Calculated properties

AgAlSnSe4 in Imma by HSE → calculated widest gap in the density of states around E_F 0.684 eV, calculated HOMO-LUMO energy gap ΔE_HL 0.684 eV [experimental value: AgAlSnSe4 (tetragonal): band gap = 1.85 eV]
SrGe2As2 in R-3m, sheet, 2 layers by MGGAC → ionization energy 4.36 eV
ordered Sr0.5Ca0.5RhGe in P4mm, Pb on the Ge site (Pb_Ge) (site 2 of 2), doped with 12.5% lead by DFT-LDA → density of states within about 0.4 eV of the Fermi energy 0.627 states/eV per atom
Ta3W4 in I4/mmm, (101) surface, 9.5 Å film by HSE → calculated E_g 0.00 eV
CrCuAl2 in P4/mmm, Ni substituting for Cr, 1 in 8 by GGA-PBEsol → density of states within about 0.4 eV of the Fermi energy 0.544 states/eV per atom, spin polarization ratio near the Fermi energy 0.49 %, total spin moment m_s of the cell 9.06 μB, largest atomic spin magnetic moment 1.911 μB
Sc3VO6 in R-3, Hf on the vanadium site (Hf_V) (site 2 of 2), substituted fraction x = 1/4 by AK13 → total spin moment m_s of the cell 7 μB, largest atomic spin magnetic moment 2.437 μB
Sr2Bi2O5 in P2_1/m, Mg on the Bi site (Mg_Bi) (site 1 of 2), substituted fraction x = 1/8 by GGA-PBEsol → substitutional energy -0.21 eV
Cr3HfTi2N6 in P3m1, neutral Ti vacancy defect (Vac_Ti) (site 2 of 2), 48-atom supercell, elemental reference states by PET-OMat-S (machine-learned potential) → defect formation energy 3.13 eV